InAu2Ba [R-3m, rhombohedral]
functional: DFT-PBEsol
C13: 33.62 GPa
C33: 58.34 GPa
C44: 16.59 GPa
direction-averaged Drude plasma frequency: 5.365 eV
basal-plane Drude plasma energy ħω_p: 6.162 eV
mean ρ0 × λ over crystal directions: 14.37 10⁻¹⁶ Ω m²

4H-tin disulfide, +2% biaxial strain in the (0001) plane
functional: DFT (LDA)
strain energy Es: 7.574 meV per atom
mean in-plane normal stress in the tension-positive convention: 2.693 GPa

ordered CsK0.5Rb0.5Te [P-4m2, tetragonal]
functional: r²SCAN+rVV10
remark: doubtful
orientationally averaged effective hole mass (harmonic average): 2.072 m0

Zr2PdCu2 [I4/mmm]
functional: BEEF-vdW
D(E) averaged from about 0.2 eV below to about 0.2 eV above EF: 0.970 states/eV per atom

Sn2Ir2Sm [I4/mmm, tetragonal]
functional: HSEsol
computed electronic band gap: 0.0 eV

ordered Cs0.2K0.8Cl0.2I0.8 [Immm, orthorhombic]
functional: DFT-r2SCAN
orientationally averaged effective hole mass (harmonic average): 1.207 m0
highest Gamma-point phonon wavenumber of the calculated cell: 125.2 cm^-1
mixing energy relative to Cs5ClI4 and K5ClI4 in the Immm structure: 9.995 meV per atom

BaPtF6 (barium hexafluoroplatinate) [R-3m, rhombohedral]
functional: DFT-PBEsol
B0: 54 GPa

AlTlPAs [R3m, rhombohedral]
functional: DFT-PBEsol
remark: doubtful: the gap is so narrow that the bands may be crossed or inverted
computed electronic band gap: 0.0 eV